crystal & symmetry & case & method & remark & result \\
\hline
β-Si3N4 & P63/m & Zn on Si's site, charge -2 & r2SCAN & - & 4-atom average of the N net atomic charge (Bader) at 1.9 Å from the defect center -2.19 e; 2-atom average of the Si net atomic charge (Bader) at 2.9 Å from the defect center 3.11 e; 3-atom average of the Si net atomic charge (Bader) at 3.0 Å from the defect center 3.11 e; 3-atom average of the Si net atomic charge (Bader) at 3.1 Å from the defect center 3.11 e; Bader charge on a single N atom at 3.1 Å from the defect centre -2.33 e; Bader charge on a single N atom at 3.3 Å from the defect centre -2.34 e \\
w-aluminum nitride & - & Al interstitial (Al_i), charge -1 & r2SCAN & - & 2-atom average of the N net atomic charge (Bader) at 4.0 Å from the defect center -2.40 e; Bader charge on a single N atom at 4.2 Å from the defect centre -2.39 e \\
Ru(0001) with 1 ML of H in fcc sites & - & N atom (bonded to 2 C and Hf; N-C 1.45 Å, N-Hf 2.14 Å) of intact adsorbed Hf(NMe2)4, coverage 0.99 per nm² & r2SCAN on r2SCAN+rVV10 geometries & partly dissociated, with a bond stretched by over 18%; a bond of the surface opens & ground-state Bader charge of N -1.23 e; N Bader charge (core-hole state, incl. hole charge) -1.19 e; Bader electron gain ΔN of the adsorbate in response to core ionization (overestimates the transferred charge) 0.56 \\
clean TiN(100) surface & - & surface N atom (bonded to 5 Ti, and to Al of the adsorbate; 0.1 Å above the adsorbate-free surface's top heavy atom) beside intact adsorbed AlMe2(OiPr), coverage 0.86 per nm² & r2SCAN on r2SCAN+rVV10 geometries & - & ground-state Bader charge of N -2.00 e; N Bader charge (core-hole state, incl. hole charge) -1.62 e \\
clean C54-TiSi2(001) & - & N atom (in C2H6N; bonded to 2 C, and to Si of the surface) of reacted Sn(NMe2)4 (split into C2H6NSn (on Si and Ti), 2 × C2H6N (on Ti) and C2H6N (on Si)), coverage 0.64 per nm² & r2SCAN on r2SCAN+rVV10 geometries & the thin slab distorts; the surface is metastable, as it has a lower form; other products may be lower & ground-state Bader charge of N -1.56 e; N Bader charge (core-hole state, incl. hole charge) -1.35 e; Bader electron gain ΔN of the adsorbate in response to core ionization (overestimates the transferred charge) 0.48 \\
bare Rh(111) & - & N atom (bonded to 2 C and Sn; one of 2 alike) of intact adsorbed Sn(NMe2)4, coverage 1.01 per nm² & r2SCAN on r2SCAN+rVV10 geometries & partly dissociated, with a bond stretched by over 18%; at best metastable, as a reacted form is lower & ground-state Bader charge of N -1.27 e; N Bader charge (core-hole state, incl. hole charge) -1.19 e; Bader electron gain ΔN of the adsorbate in response to core ionization (overestimates the transferred charge) 0.70 \\
α-cristobalite SiO2(101) with 4.9 single silanols per nm² & - & N atom (in C6H20HfN3O3Zr; bonded to 2 C and Hf; accepting an H bond from O; one of 3 alike) of the adsorbed product of the step Zr-O-H* + Hf(NMe2)4 → Zr-O-Hf(NMe2)3* + HNMe2 (earlier: ZrCl4 binds at O-H and loses Cl as HCl, then H2O replaces the grafted group's Cl with OH, releasing HCl (three times)), coverage 0.61 per nm² & r2SCAN on r2SCAN+rVV10 geometries & the product may have lower forms & ground-state Bader charge of N -1.29 e; N Bader charge (core-hole state, incl. hole charge) -1.20 e; Bader electron gain ΔN of the adsorbate in response to core ionization (overestimates the transferred charge) 0.14; initial-state N 1s CLS range over like atoms (max − min) 0.14 eV \\
c-boron nitride & - & C–vacancy defect pair (CN–VB), charge -2, atom: N with 3 B at 1.47 to 1.49 Å, 1.7 Å from the defect & r2SCAN & - & ground-state Bader charge of N -2.15 e; defect-induced change in the Bader charge on nitrogen 0.04 e \\
α-gallium(III) nitride & - & Al–F defect pair (Al_Ga–F_i), charge -1, atom: N with 3 Ga at 1.91 to 2.01 Å, 1 Al at 1.96 Å and 1 F at 2.36 Å, 2.0 Å from the defect & r2SCAN & - & ground-state Bader charge of N -1.78 e; defect-induced change in the Bader charge on nitrogen -0.17 e \\
unpassivated silicon (100) in the p(2×2) tilted-dimer structure & - & N atom (in C6H18N3Sn; bonded to 2 C and Sn) of reacted Sn(NMe2)4 (split into C6H18N3Sn (on Si) and C2H6N (on Si)), coverage 0.85 per nm² & r2SCAN on r2SCAN+rVV10 geometries & other products may be lower & ground-state Bader charge of N -1.29 e; N Bader charge (core-hole state, incl. hole charge) -1.21 e; Bader electron gain ΔN of the adsorbate in response to core ionization (overestimates the transferred charge) 0.23 \\
excess nitrogen atom in a-TiSi & - & in one cell, at the most stable site, with nearby atoms Si 1.84, Ti 2.01, Ti 2.05, Ti 2.13, Ti 2.18, Ti 2.51 Å away & r2SCAN & a learned potential made the glass & net Bader charge of the nitrogen atom -1.98 e; approximate partial volume of N 3.8 Å3; greatest distance moved by a host atom (one of the silicon atoms) 1.44 Å \\
bare Ir(111) surface & - & N atom (in C2H6N; bonded to 2 C, and to 2 Ir of the surface) of the adsorbed product of the step Hf(NMe2)4 → Hf(NMe2)3* + NMe2*, coverage 0.98 per nm² & r2SCAN on r2SCAN+rVV10 geometries & the product may have lower forms & ground-state Bader charge of N -1.02 e; N Bader charge (core-hole state, incl. hole charge) -1.09 e; Bader electron gain ΔN of the adsorbate in response to core ionization (overestimates the transferred charge) 0.77 \\
gaseous acetonitrile (MeCN) & - & N atom (bonded to C), isolated molecule & r2SCAN on r2SCAN+rVV10 geometries & - & ground-state Bader charge of N -1.23 e; N Bader charge (core-hole state, incl. hole charge) -0.96 e \\
structurally distorted (100)-oriented cubic TaN with a bare surface & - & surface N atom (bonded to 5 Ta, and to Mo of the adsorbate; 0.6 Å below the adsorbate-free surface's top heavy atom) beside intact adsorbed MoO2Cl2, coverage 0.65 per nm² & r2SCAN on r2SCAN+rVV10 geometries & the thin slab distorts; the surface is metastable, as it has a lower form & ground-state Bader charge of N -1.73 e; N Bader charge (core-hole state, incl. hole charge) -1.44 e \\
copper(I) oxide (Cu2O) & Pn-3m, no. 224 & N–H defect pair (N_O–H_i), charge 0, atom: N with 1 H at 1.05 Å and 4 Cu at 1.84 to 1.92 Å, part of the defect & r2SCAN & - & ground-state Bader charge of N -1.27 e \\
clean MgO(100) surface & - & N atom (bonded to 2 C and Hf, and to Mg of the surface; N-C 1.46 Å, N-Hf 2.07 Å, N-surface Mg 2.42 Å) of intact adsorbed Hf(NMe2)4, coverage 0.71 per nm² & r2SCAN on r2SCAN+rVV10 geometries & - & ground-state Bader charge of N -1.32 e; N Bader charge (core-hole state, incl. hole charge) -1.21 e; Bader electron gain ΔN of the adsorbate in response to core ionization (overestimates the transferred charge) 0.14 \\